compound, symmetry, case, method, calculated bandgap [eV], experiment
trigonal Sn2As2Te5, "P-3m1, no. 164", "ε_biax = -1.5% in the (0001) plane, all other strains zero", DFT (LDA), 0.20, -
stannite copper zinc germanium selenide, -, +2% uniaxial deformation along [110], HISS+SOC, 1.25, unstrained Cu2ZnGeSe4 (phase not stated): band gap = 1.63 eV (direct)
rhombohedral Nb2Mn3Co, "R-3m, no. 166", -, WC, 0.00, -
orthorhombic VB4, "Immm, no. 71", same cell size and shape as NbB4, WC, 0.00, -
orthorhombic SrScAgTe3, "Cmcm, no. 63", -, DFT (LDA), 0.35, -
monoclinic Cs4Rb4ZnHgBi4, "C2/m, no. 12", P = 1.5 GPa, hybrid DFT (HSE06), 1.03, -
triclinic PbMoSe4, "P-1, no. 2", -, DFT (PBEsol), 0.00, -
tetragonal MgRh2CoC, "P4/mmm, no. 123", -, hybrid DFT (HSE06), 0.00, -
rhombohedral NbS2H, "R3m, no. 160", -, DFT (LDA), 1.43, -
tetragonal Pt5Pd, "P4/mmm, no. 123", -, DFT (LDA), 0.00, -
trigonal Au3Ag4Zn2In3, "P3m1, no. 156", -, r2SCAN+rVV10, 0.00, -
tetragonal RuFe3Zn4, "P4/mmm, no. 123", -, vdW-DF2, 0.00, -